DFT results

[r2SCAN+rVV10] hexagonal ordered W0.75Mo0.25Se2 in #187, lattice parameters set to W3MoS8 values: average distance from each atom to its closest neighbor = 2.496 Å, avg. NN distance at the Se site (3 neighbors) = 2.496 Å
[HSEsol+SOC] tetragonal Ti2MoNbRu4 in #123: N(E) within ~0.2 eV of EF = 0.689 states/eV per atom
[SCAN] tetragonal ordered Zn0.5Hg0.5Sn0.5Ge0.5P2 in #82: electron effective mass = 0.06 m_0
[CHGNet 0.3.0 (machine-learned potential)] tetragonal Ba2Sc2O5 in #123, at 9 gigapascals: cell volume per atom = 15.1 Å^3/atom
[DFT-LDA] tetragonal In2AsN in #123, at 8 gigapascals (remark: without LO-TO splitting): highest Γ-point phonon frequency = 300 cm^-1
[DFT (PBEsol)] orthorhombic ScSbO4 in #65: polycrystalline transverse sound velocity = 4.142 km/s, Debye characteristic temperature from elastic data = 602.0 K
[HSE06 hybrid DFT] Ba3HfZr2O9 in P-3m1, +2.25% shear strain between [0001] and [11-20]: calculated smallest direct gap = 4.988 eV, energy relative to the unstrained structure = 2.582 meV atom⁻¹, stress in shear = 2.507 GPa
[DFT (PBEsol)] orthorhombic ScMoN3 in #26: orientationally averaged effective hole mass (harmonic average) = 0.967 m_0, G_VRH = 65.72 GPa, Young's modulus (Voigt–Reuss–Hill average) = 174.8 GPa, Poisson's ratio from the Hill-averaged bulk and shear moduli = 0.330, longitudinal sound velocity vl (polycrystalline) = 7.044 km/s
[BEEF-vdW] orthorhombic InSnF5 in #71, under biaxial strain of +1.5% in the (001) plane, other dimensions fixed: energy relative to the unstrained structure = 1.572 meV atom⁻¹, mean biaxial stress (tension positive) = 1.078 GPa
[PET-MAD-S 1.6 (machine-learned potential)] MoPtAl2 in P4/mmm (remark: doubtful: it relaxed to a cell whose proportions differ from the given one's by over 8%): cell volume per atom = 14.7 Å^3/atom
[r2SCAN meta-GGA] orthorhombic IrNiSi2 in #26: cell volume per atom = 13.1 Å^3/atom
[DFT (PBEsol)] Li2HgGeS2Te2 in Fmm2 (remark: doubtful: the gap is so narrow that the bands may be crossed or inverted): calculated E_gap = 0.13 eV